First-principles data

At the DFT-r2SCAN level, intermetallic Ni3Pt5Pd6Al2 (space group C2) shows a calculated density of 13.57 g/cm3, a mean nearest-neighbor separation of 2.654 Å, an a-axis lattice constant of 5.396 Å, a b-axis length of 15.47 Å, a c-axis lattice parameter of 5.408 Å and an angle between the a and c axes of the conventional cell of 91.31 degrees.

At the DFT-r2SCAN level, ordered Hf0.5Ti0.5Si (space group C2) shows a calculated density of 7.374 g/cm3, a mean nearest-neighbor separation of 2.512 Å, an avg. distance from Ti to its 7 NNs of 2.693 Å and an avg. distance from Hf to its 7 NNs of 2.700 Å.

At the DFT-HSE06 level, KRbSn2S2O (space group C2/m) shows a calculated density of 3.328 g/cm3, a mean nearest-neighbor separation of 2.539 Å, an a-axis lattice constant of 10.78 Å, a b-axis length of 7.593 Å, a c-axis lattice parameter of 6.383 Å and an angle between the a and c axes of the conventional cell of 122.4 degrees.

At the HSE06+D3 level, Sc4Te3SeCl4 (space group Fmm2) shows a calculated density of 3.848 g/cm3, a mean nearest-neighbor separation of 2.619 Å, an a-axis lattice constant of 7.687 Å, a b-axis length of 11.40 Å, a c-axis lattice parameter of 15.42 Å and an avg. distance from Se to its 4 NNs of 2.738 Å.

At the DFT-r2SCAN level, ordered SrMo1.5W0.5S6 (space group C2) shows a calculated density of 4.010 g/cm3, a mean nearest-neighbor separation of 2.393 Å, an a-axis lattice constant of 14.00 Å, a b-axis length of 10.76 Å, a c-axis lattice parameter of 5.934 Å and an angle between the a and c axes of the conventional cell of 107.1 degrees.

According to DFT-PBEsol, AlIn3S4 (space group Pm) has a calculated density of 4.633 g/cm3, a mean nearest-neighbor separation of 2.443 Å, an a-axis lattice constant of 4.454 Å, a b-axis length of 3.849 Å, a c-axis lattice parameter of 10.45 Å and an angle between the a and c axes of the conventional cell of 90.29 degrees.

At the DFT-r2SCAN level, intermetallic VWIrRh5 (space group Amm2) shows a calculated density of 14.15 g/cm3, a mean nearest-neighbor separation of 2.665 Å, an a-axis lattice constant of 4.320 Å, a b-axis length of 5.427 Å, a c-axis lattice parameter of 9.424 Å and an avg. distance from W to its 12 NNs of 2.694 Å.

At the DFT-r2SCAN level, the hafnium zirconium gallium silicide Hf2Zr2GaSi (space group C2) shows a calculated density of 9.047 g/cm3, a mean nearest-neighbor separation of 2.773 Å, an a-axis lattice constant of 8.495 Å, a b-axis length of 6.647 Å, a c-axis lattice parameter of 5.295 Å and an angle between the a and c axes of the conventional cell of 128.5 degrees.